First-principles data

- Fe6GaAl (space group Cmmm), (130) surface: DFT-r2SCAN H adsorption energy (r2SCAN) -1.00 eV, Cl adsorption energy (r2SCAN) -2.13 eV, r2SCAN adsorption energy of H relative to that of Cl 1.13 eV
- Sc2Mg3Sn3 (space group P63/mcm), (10-12) surface, slab: large: DFT-r2SCAN H adsorption energy (r2SCAN) -0.32 eV